Simulation summary

| Crystal | Space group | Case | Theory | CBM depth below vacuum [eV] |
|---|---|---|---|---|
| WSTe | P-3m1 | isolated sheet, 2 ML | HSE06@PBE | 2.83 |
| NaH | Fm-3m | (110) surface, 10.2 Å film | r2SCAN meta-GGA | 0.88 |